Simulation summary

Crystal; Case; Method; Remark; Result
TaClBr⁻ formation by gas-phase elimination of atomic Br from TaClBr2⁻; -; ωB97M-V//ωB97X-D3(BJ); "not checked against measurements; a ground state's spin is unsure"; dissociation energy at 0 K 3.93 eV
decomposition of adsorbed Rh(CH3)Cl2 to adsorbed RhCl2 and adsorbed CH3 on the Rh(111) surface; -; optB88-vdW//rev-vdW-DF2; the same calculation in rev-vdW-DF2 missed its lab check; activation barrier from the adsorbed reactant 0.33 eV
CoCl2* + H* → CoCl* + HCl* on CoAl(110) (Al/Co termination); -; optB88-vdW//rev-vdW-DF2; "this method puts whole depositions too far uphill; the program warned about an electronic state"; reaction energy (each species adsorbed separately) 1.40 eV
a-Si3N4 with 4.3 NH2/nm² and 4.3 NH/nm²; "RuO4 adsorbed on a full inhibitor layer of benzotriazole (bound by benzotriazole + NH2* → C6H4N3* + NH3; 3.4 per nm²), 1.16 nm² supercell"; rev-vdW-DF2//r²SCAN+rVV10; "not checked against measurements; one patch of a glass that a learned potential made; the slab has a lower form"; molecular adsorption energy (negative if bound) -0.52 eV